## RbV2O4(IO3)3 (Ima2)
DFT (r2SCAN) results
O 2p orbital occupancy per atom: 4.8
oxygen 2p band centre (filled states only, valence band top at zero): -2.54 eV

## cubic AlBa2BiO6 (Fm-3m)
DFT (r2SCAN) results
Al 3p orbital occupancy per atom: 0.7
aluminum 3p band centre (filled states only, valence band top at zero): -3.86 eV
O 2p orbital occupancy per atom: 5.2
oxygen 2p band centre (filled states only, valence band top at zero): -1.81 eV

## Zr10CoBi6 (P-31m)
DFT (r2SCAN) results
Bi 6p orbital occupancy per atom: 3.5
Bi 6p-band center vs. E_F (occupied states): -3.74 eV

## trigonal Ba3CdO9Ta2 (P-3m1)
DFT (r2SCAN) results
Ba 5p orbital occupancy per atom: 5.9
barium 5p band centre (filled states only, valence band top at zero): -10.58 eV
Cd 4d orbital occupancy per atom: 9.9
cadmium 4d band centre (filled states only, valence band top at zero): -6.00 eV
Ta 5d orbital occupancy per atom: 2.4
tantalum 5d band centre (filled states only, valence band top at zero): -3.21 eV

## monoclinic La3Mg (C2/m)
DFT (r2SCAN) results
La 5d orbital occupancy per atom: 2.5
La 5d-band center vs. E_F (occupied states): -0.91 eV
La 4f orbital occupancy per atom: 0.1
La 4f-band center vs. E_F (occupied states): -0.56 eV

## rhombohedral Br6InRb2Sc (R-3)
r2SCAN+rVV10 results
Rb 4p orbital occupancy per atom: 6.0
rubidium 4p band centre (filled states only, valence band top at zero): -10.42 eV
Sc 3d orbital occupancy per atom: 1.6
In 5s orbital occupancy per atom: 1.9
indium 5s band centre (filled states only, valence band top at zero): -2.30 eV
In 5p orbital occupancy per atom: 0.9

## orthorhombic AlCaInS4 (Cmcm)
DFT (r2SCAN) results
In 5s orbital occupancy per atom: 0.9
indium 5s band centre (filled states only, valence band top at zero): -6.27 eV
In 5p orbital occupancy per atom: 1.5
Al 3p orbital occupancy per atom: 1.6
S 3p orbital occupancy per atom: 4.9
sulfur 3p band centre (filled states only, valence band top at zero): -2.28 eV

## monoclinic C2H6NaO3PSe (P21/c)
r2SCAN+rVV10 results
O 2p orbital occupancy per atom: 4.8
oxygen 2p band centre (filled states only, valence band top at zero): -3.50 eV
Se 4p orbital occupancy per atom: 4.2
selenium 4p band centre (filled states only, valence band top at zero): -1.76 eV

## Y2V2Co15 (R-3m)
DFT (r2SCAN) results
Y 4d orbital occupancy per atom: 2.4
Y 4d-band center vs. E_F (occupied states): -2.71 eV
V 3d orbital occupancy per atom: 4.0
V 3d-band center vs. E_F (occupied states): -2.04 eV
Co 3d orbital occupancy per atom: 7.8
Co 3d-band center vs. E_F (occupied states): -2.80 eV

## monoclinic AlNi4Y4 (C2/m)
DFT (r2SCAN) results
Y 4d orbital occupancy per atom: 2.1
Y 4d-band center vs. E_F (occupied states): -2.04 eV
Ni 3d orbital occupancy per atom: 8.9
Ni 3d-band center vs. E_F (occupied states): -1.99 eV
Al 3p orbital occupancy per atom: 2.5
Al 3p-band center vs. E_F (occupied states): -2.63 eV

## cubic CoGaRh2 (Fm-3m)
DFT (r2SCAN) results
Rh 4d orbital occupancy per atom: 8.4
Rh 4d-band center vs. E_F (occupied states): -2.69 eV
Co 3d orbital occupancy per atom: 7.5
Co 3d-band center vs. E_F (occupied states): -2.47 eV
Ga 4s orbital occupancy per atom: 1.2
Ga 4s-band center vs. E_F (occupied states): -7.27 eV

## orthorhombic BiO8PRb2W (Ibca)
DFT (r2SCAN) results
Rb 4p orbital occupancy per atom: 6.0
rubidium 4p band centre (filled states only, valence band top at zero): -8.69 eV
Bi 6s orbital occupancy per atom: 1.9
bismuth 6s band centre (filled states only, valence band top at zero): -7.45 eV
Bi 6p orbital occupancy per atom: 1.2
bismuth 6p band centre (filled states only, valence band top at zero): -4.09 eV

## Sr2AgF6 (Cmce)
DFT (r2SCAN) results
Ag 4d orbital occupancy per atom: 9.3
silver 4d band centre (filled states only, valence band top at zero): -2.39 eV
F 2p orbital occupancy per atom: 5.7
fluorine 2p band centre (filled states only, valence band top at zero): -2.68 eV

## RhTiRuSe4 (Cm)
DFT (r2SCAN) results
Rh 4d orbital occupancy per atom: 8.1
Rh 4d-band center vs. E_F (occupied states): -3.12 eV
Ti 3d orbital occupancy per atom: 2.8
Ti 3d-band center vs. E_F (occupied states): -2.92 eV
Ru 4d orbital occupancy per atom: 7.2
Ru 4d-band center vs. E_F (occupied states): -2.52 eV

## orthorhombic Au2IrLa5N (Cmc21)
DFT (r2SCAN) results
Au 5d orbital occupancy per atom: 9.6
Au 5d-band center vs. E_F (occupied states): -4.87 eV
N 2p orbital occupancy per atom: 3.8
N 2p-band center vs. E_F (occupied states): -3.14 eV

## orthorhombic GaIrZr (Pnma)
DFT (r2SCAN) results
Ga 4p orbital occupancy per atom: 2.3
Ga 4p-band center vs. E_F (occupied states): -3.54 eV

## Cs5SiP3 (Pnma)
r2SCAN+rVV10 results
Cs 5p orbital occupancy per atom: 5.9
cesium 5p band centre (filled states only, valence band top at zero): -9.76 eV
Si 3p orbital occupancy per atom: 2.6
P 3p orbital occupancy per atom: 4.4
phosphorus 3p band centre (filled states only, valence band top at zero): -1.35 eV

## triclinic C3H12N12O3 (P-1)
r2SCAN+rVV10 results
C 2p orbital occupancy per atom: 2.2
carbon 2p band centre (filled states only, valence band top at zero): -5.60 eV
H 1s orbital occupancy per atom: 0.5
hydrogen 1s band centre (filled states only, valence band top at zero): -6.28 eV
O 2p orbital occupancy per atom: 4.3
oxygen 2p band centre (filled states only, valence band top at zero): -3.45 eV

## tetragonal BrCl4RbSn2 (I4/mcm)
r2SCAN+rVV10 results
Rb 4p orbital occupancy per atom: 6.0
rubidium 4p band centre (filled states only, valence band top at zero): -9.26 eV
Sn 5s orbital occupancy per atom: 1.9
tin 5s band centre (filled states only, valence band top at zero): -4.32 eV
Sn 5p orbital occupancy per atom: 1.4
Br 4p orbital occupancy per atom: 5.4

## hexagonal CaRb6Te4 (P63mc)
r2SCAN+rVV10 results
Rb 4p orbital occupancy per atom: 6.0
rubidium 4p band centre (filled states only, valence band top at zero): -10.88 eV
Te 5s orbital occupancy per atom: 1.8
tellurium 5s band centre (filled states only, valence band top at zero): -8.85 eV
Te 5p orbital occupancy per atom: 5.4
tellurium 5p band centre (filled states only, valence band top at zero): -0.46 eV

## cubic GaGeRu2 (Fm-3m)
DFT (r2SCAN) results
Ru 4d orbital occupancy per atom: 7.5
Ru 4d-band center vs. E_F (occupied states): -2.29 eV
Ga 4s orbital occupancy per atom: 1.0
Ga 4s-band center vs. E_F (occupied states): -7.60 eV
Ga 4p orbital occupancy per atom: 2.0
Ga 4p-band center vs. E_F (occupied states): -4.35 eV

## orthorhombic Ag6Au5Ga (Immm)
DFT (r2SCAN) results
Ag 4d orbital occupancy per atom: 9.9
Ag 4d-band center vs. E_F (occupied states): -4.78 eV
Au 5d orbital occupancy per atom: 9.8
Au 5d-band center vs. E_F (occupied states): -4.44 eV
Ga 4s orbital occupancy per atom: 1.5
Ga 4s-band center vs. E_F (occupied states): -6.41 eV

## Bi2NiSbO8 (Cmmm)
r2SCAN+U results
Bi 6s orbital occupancy per atom: 1.2
Bi 6s-band center vs. E_F (occupied states): -10.02 eV
Bi 6p orbital occupancy per atom: 1.1
Bi 6p-band center vs. E_F (occupied states): -5.72 eV
Ni 3d orbital occupancy per atom: 8.2
Ni 3d-band center vs. E_F (occupied states): -3.79 eV

## orthorhombic Li2Tl (Cmcm)
DFT (r2SCAN) results
Tl 6s orbital occupancy per atom: 1.5
Tl 6s-band center vs. E_F (occupied states): -6.60 eV
Tl 6p orbital occupancy per atom: 2.7
Tl 6p-band center vs. E_F (occupied states): -1.66 eV

## Ba2Ag3Te4 (Cmce)
r2SCAN+rVV10 results
Ag 4d orbital occupancy per atom: 9.9
Ag 4d-band center vs. E_F (occupied states): -4.56 eV
Ba 5p orbital occupancy per atom: 6.0
Ba 5p-band center vs. E_F (occupied states): -13.85 eV
Te 5s orbital occupancy per atom: 1.9
Te 5s-band center vs. E_F (occupied states): -11.26 eV

## Zn3ScAlO6 (R3m)
DFT (r2SCAN) results
O 2p orbital occupancy per atom: 5.2
oxygen 2p band centre (filled states only, valence band top at zero): -2.99 eV

## triclinic C8H8OS2 (P-1)
r2SCAN+rVV10 results
S 3p orbital occupancy per atom: 3.8
sulfur 3p band centre (filled states only, valence band top at zero): -3.90 eV

## tetragonal CrNi2Pt9 (P4/mmm)
DFT (r2SCAN) results
Cr 3d orbital occupancy per atom: 4.9
Cr 3d-band center vs. E_F (occupied states): -2.24 eV
Ni 3d orbital occupancy per atom: 8.7
Ni 3d-band center vs. E_F (occupied states): -2.00 eV
Pt 5d orbital occupancy per atom: 8.9
Pt 5d-band center vs. E_F (occupied states): -3.67 eV

## monoclinic CaFMgNbO4 (C2/c)
DFT (r2SCAN) results
Nb 4d orbital occupancy per atom: 2.7
niobium 4d band centre (filled states only, valence band top at zero): -2.53 eV
O 2p orbital occupancy per atom: 5.0
oxygen 2p band centre (filled states only, valence band top at zero): -1.34 eV
F 2p orbital occupancy per atom: 5.8
fluorine 2p band centre (filled states only, valence band top at zero): -2.67 eV

## monoclinic CrNO5Ta2 (Pc)
r2SCAN+U results
Cr 3d orbital occupancy per atom: 4.1
chromium 3d band centre (filled states only, valence band top at zero): -2.23 eV
Ta 5d orbital occupancy per atom: 2.3
tantalum 5d band centre (filled states only, valence band top at zero): -4.44 eV
O 2p orbital occupancy per atom: 4.9
oxygen 2p band centre (filled states only, valence band top at zero): -3.60 eV

## InSCl (P21/c)
r2SCAN+rVV10 results
In 5s orbital occupancy per atom: 0.9
indium 5s band centre (filled states only, valence band top at zero): -5.50 eV
In 5p orbital occupancy per atom: 1.5
S 3p orbital occupancy per atom: 4.6
sulfur 3p band centre (filled states only, valence band top at zero): -1.59 eV
Cl 3p orbital occupancy per atom: 5.4

## monoclinic Br7Tl3V (C2)
r2SCAN+U+rVV10 results
Tl 6s orbital occupancy per atom: 1.8
Tl 6s-band center vs. E_F (occupied states): -4.38 eV
Tl 6p orbital occupancy per atom: 0.9
V 3d orbital occupancy per atom: 3.5
V 3d-band center vs. E_F (occupied states): -2.42 eV
Br 4p orbital occupancy per atom: 5.3